r2SCAN gives open-framework Si (Si24) an effective electron mass m_n* in the direction of lowest mass of 0.12 m₀, an electron effective mass in the heaviest direction of 2.41 m₀, a CB to CB+1 separation ΔE at the CBM k-point of 0.49 eV, a minimum interband spacing to the next-higher band over near-edge electron states of 0.09 eV, a magnitude of the exchange splitting of the conduction band edge of 0.00 eV and a hole effective mass in the lightest direction of 0.16 m₀. Measurements on Si (Fd-3m) find a hole mass of 0.55 m_e (averaged mass). Measurements on Si (phase not stated) find an electron mass of 0.19 m_e (lowest value of the anisotropic mass).
r2SCAN+rVV10 gives GaAlGeSiAs2 (P63mc) an effective electron mass m_n* in the direction of lowest mass of 0.26 m₀, an electron effective mass in the heaviest direction of 0.84 m₀, a CB to CB+1 separation ΔE at the CBM k-point of 0.29 eV, a minimum interband spacing to the next-higher band over near-edge electron states of 0.00 eV, a magnitude of the exchange splitting of the conduction band edge of 0.00 eV and a hole effective mass in the lightest direction of 0.43 m₀.
r2SCAN gives Dy₂Sn₂O₇ (Fd3̄m) an effective electron mass m_n* in the direction of lowest mass of 0.36 m₀, an electron effective mass in the heaviest direction of 0.36 m₀, an electron DOS mass of 0.35 m₀, a CB to CB+1 separation ΔE at the CBM k-point of 1.80 eV, a minimum interband spacing to the next-higher band over near-edge electron states of 1.68 eV and a magnitude of the exchange splitting of the conduction band edge of 0.00 eV.